Calculated properties

When bond cleavage in N$_{2}$H$_{4}$* yielding NH$_{2}$NH* and H* on the (0001) facet of Ru after preadsorption of 1.3 C5H4Et per nm² (cell cross-section 1.59 nm^2) is calculated with RPBE//rev-vdW-DF2 (remark: any barrier to entering the layer is left out), the E$_{a}$,app (from the gas-phase reactant) is 0.55 eV.

When the reaction BH3* → BH2* + H* on Mo(110) precovered with 1.7 (CH3)3CN per nm² (1.75 nm² cell) is calculated with r²SCAN+rVV10//rev-vdW-DF2 (remark: the same calculation in rev-vdW-DF2 missed its lab check on clean surfaces' barriers; any barrier to entering the layer is left out), the E$_{a}$,app (from the gas-phase reactant) is -2.94 eV.

We ran RPBE//rev-vdW-DF2 on the reaction RhCp(CO)2* → Rh(cyclo[CCHCHCHCH])(CO)2* + H* on Rh(211) (remark: the barrier may be too low, as DFT didn't follow the whole path; it probably has a faster way to split) and found that its E$_{a}$,app (from the gas-phase reactant) is -1.98 eV.

We ran RPBE//rev-vdW-DF2 on the reaction [CH3][N]1[SiH]2[N]([CH3])[C]12[CH3]* → cyclo[C(CH3)(NCH3)N(CH3)SiH]* on Ir(111) (remark: it probably has a faster way to split; further bonds break past the saddle; the top lies below the separated reactants or products) and found that its E$_{a}$,app (from the gas-phase reactant) is -1.64 eV.